Computed values

amorphous Si3N4 with 4.3 NH2 and 4.3 NH per nm², reaction N-H* + Ru(EtCp)2 → N-Ru(EtCp)* + EtCpH (Ru(EtCp)2 = bis(ethylcyclopentadienyl)ruthenium) at a full inhibitor layer of phenol (bound by phenol → C6H5O* + H*; 1.7 per nm²), less one molecule per cell,, 1.16 nm² cell by optB88-vdW//r2SCAN+rVV10 (remark: not checked against measurements; an unconfirmed saddle; its edge-sharing tetrahedra may be unusually reactive; one patch of a glass that a learned potential made; the slab has a lower form) → energy of the transition state with respect to the separated reactants 0.82 eV, E_a from the adsorbed state 2.32 eV, TS energy on the inhibited surface relative to that on the uninhibited surface, each at its best site -0.47 eV